single He atom inserted into amorphous Ta₂N, in one cell, at the most stable site, with nearby atoms N 2.24, Ta 2.25, N 2.42, N 2.45, N 2.50, Ta 2.81 Å away; r2SCAN (remark: a learned potential made the glass); Bader charge QB of helium -0.07 e; approx. partial volume V_He 5.9 Å³; maximum host-atom displacement (N atom) 1.03 Å